compound	case	method	remark	result
reaction Ni(Me-amd)* → Ni* + Me-amd* on Ni/Si-terminated NiSi(111)	Me-amd: N,N'-dimethylacetamidinate	harmonic transition-state theory on r2SCAN+rVV10//rev-vdW-DF2	the same calculation in rev-vdW-DF2 missed its lab check on barriers	200 °C forward rate constant, log10(k/s⁻¹) 5.4; 300 °C forward rate constant, log10(k/s⁻¹) 6.6; 400 °C forward rate constant, log10(k/s⁻¹) 7.4; log10 of the reverse rate constant in s⁻¹ at 300 °C, per site at unit coverages 6.2
elementary step W(CH)* + * → W* + CH* on W(110)	-	harmonic transition-state theory on optB88-vdW//rev-vdW-DF2	the same calculation in rev-vdW-DF2 missed its lab check on barriers	200 °C forward rate constant, log10(k/s⁻¹) 11.4; 300 °C forward rate constant, log10(k/s⁻¹) 11.6; 400 °C forward rate constant, log10(k/s⁻¹) 11.7; log10 of the reverse rate constant in s⁻¹ at 300 °C, per site at unit coverages 8.3
dissociation of adsorbed CHNH$_{2}$ into CHNH* and H* on Si-terminated t-MoSi$_{2}$(112) (tetragonal)	-	harmonic transition-state theory on optB88-vdW//rev-vdW-DF2	the same calculation in rev-vdW-DF2 missed its lab check on barriers; the surface itself rearranges	200 °C forward rate constant, log10(k/s⁻¹) 3.5; 300 °C forward rate constant, log10(k/s⁻¹) 5.0; 400 °C forward rate constant, log10(k/s⁻¹) 6.1
the reaction TiBr4* + SiCl3* → TiBr3* + SiBrCl3* on Si-terminated C49-TiSi2(021) (axes a < c < b)	-	harmonic transition-state theory on RPBE//rev-vdW-DF2	the path may rise further; only an estimate, as no saddle converged; further bonds break past the saddle	log₁₀(k$_{1}$/s⁻¹), forward step, per site with θ = 1 for each adsorbed reactant, T = 200 °C 9.6; log₁₀(k$_{1}$/s⁻¹), forward step, per site with θ = 1 for each adsorbed reactant, T = 300 °C 10.0; log₁₀(k$_{1}$/s⁻¹), forward step, per site with θ = 1 for each adsorbed reactant, T = 400 °C 10.4
cyclo[C(CHCH$_{2}$)CHCHCHCH](ads) + O(ads) → cyclo[C(CHCH)CHCHCHCH](ads) + OH(ads) on Rh(111)	-	harmonic transition-state theory on RPBE//rev-vdW-DF2	-	log₁₀(k$_{1}$/s⁻¹), forward step, per site with θ = 1 for each adsorbed reactant, T = 200 °C -2.4; log₁₀(k$_{1}$/s⁻¹), forward step, per site with θ = 1 for each adsorbed reactant, T = 300 °C 0.3; log₁₀(k$_{1}$/s⁻¹), forward step, per site with θ = 1 for each adsorbed reactant, T = 400 °C 2.3; log10 of the reverse rate constant in s⁻¹ at 300 °C, per site at unit coverages 3.2
the reaction Ru(C6H6)(chd)* → Ru(cyclo[CCHCHCHCHCH])(chd)* + H* on Ru(0001) precovered with 7.5 H per nm²	1.59 nm² cell, chd: 1,3-cyclohexadiene	harmonic transition-state theory on optB88-vdW//rev-vdW-DF2	the same calculation in rev-vdW-DF2 missed its lab check on clean surfaces' barriers; may be too fast, as any rise to the separated fragments isn't counted	200 °C forward rate constant, log10(k/s⁻¹) 5.6; 300 °C forward rate constant, log10(k/s⁻¹) 6.9; 400 °C forward rate constant, log10(k/s⁻¹) 7.9
surface dissociation step NCCN(ad) → 2 CN(ad) on molybdenum(321)	-	harmonic transition-state theory on r2SCAN+rVV10//rev-vdW-DF2	the same calculation in rev-vdW-DF2 missed its lab check on barriers	200 °C forward rate constant, log10(k/s⁻¹) 13.0; 300 °C forward rate constant, log10(k/s⁻¹) 13.0; 400 °C forward rate constant, log10(k/s⁻¹) 13.0; log10 of the reverse rate constant in s⁻¹ at 300 °C, per site at unit coverages -1.6
the reaction Ir(C2H4)2(acac)* + O* → Ir(C2H4)2* + CH3C(O)2CHC(CH3)O* on Ir(211)	acac: acetylacetonate	harmonic transition-state theory on rev-vdW-DF2	this method missed its lab check on barriers; only an estimate, as no saddle converged	log₁₀(k$_{1}$/s⁻¹), forward step, per site with θ = 1 for each adsorbed reactant, T = 200 °C -7.8; log₁₀(k$_{1}$/s⁻¹), forward step, per site with θ = 1 for each adsorbed reactant, T = 300 °C -4.1; log₁₀(k$_{1}$/s⁻¹), forward step, per site with θ = 1 for each adsorbed reactant, T = 400 °C -1.4; log10 of the reverse rate constant in s⁻¹ at 300 °C, per site at unit coverages -13.5
surface reaction C$_{2}$H$_{5}$* → C$_{2}$H$_{4}$* + H* on the Si-terminated IrSi(011) surface (axes b < a < c)	-	harmonic transition-state theory on optB88-vdW//rev-vdW-DF2	the same calculation in rev-vdW-DF2 missed its lab check on barriers	200 °C forward rate constant, log10(k/s⁻¹) -0.4; 300 °C forward rate constant, log10(k/s⁻¹) 2.0; 400 °C forward rate constant, log10(k/s⁻¹) 3.6; log10 of the reverse rate constant in s⁻¹ at 300 °C, per site at unit coverages 7.2
reaction Co(CO)* → Co* + CO* on Co/Si-terminated CoSi(100) precovered with 9.4 SiCl per nm²	1.17 nm² cell	harmonic transition-state theory on optB88-vdW//rev-vdW-DF2	the same calculation in rev-vdW-DF2 missed its lab check on clean surfaces' barriers; the layer rearranges into a higher form than its reference, and a lower one may exist; the barrier may be too high, as the path starts above the reactants' lowest state	200 °C forward rate constant, log10(k/s⁻¹) -1.9; 300 °C forward rate constant, log10(k/s⁻¹) 1.0; 400 °C forward rate constant, log10(k/s⁻¹) 3.1; log10 of the reverse rate constant in s⁻¹ at 300 °C, per site at unit coverages 4.2
CH$_{3}$CH$_{2}$C(ads) → CH$_{3}$CHC(ads) + H(ads) on Ni-terminated δ-Ni$_{2}$Si(100) (axes b < a < c)	-	harmonic transition-state theory on rev-vdW-DF2	this method missed its lab check on barriers	200 °C forward rate constant, log10(k/s⁻¹) 10.2; 300 °C forward rate constant, log10(k/s⁻¹) 10.7; 400 °C forward rate constant, log10(k/s⁻¹) 11.1; log10 of the reverse rate constant in s⁻¹ at 300 °C, per site at unit coverages 9.0
reaction Al(MeCp)(CH3)* → Al(CH3)* + (MeCp)* on Al/Sc-terminated Al3Sc(111)	-	harmonic transition-state theory on optB88-vdW//rev-vdW-DF2	the same calculation in rev-vdW-DF2 missed its lab check on barriers; the saddle has no imaginary mode on a rigid slab	200 °C forward rate constant, log10(k/s⁻¹) 11.4; 300 °C forward rate constant, log10(k/s⁻¹) 11.7; 400 °C forward rate constant, log10(k/s⁻¹) 11.9; log10 of the reverse rate constant in s⁻¹ at 300 °C, per site at unit coverages 4.5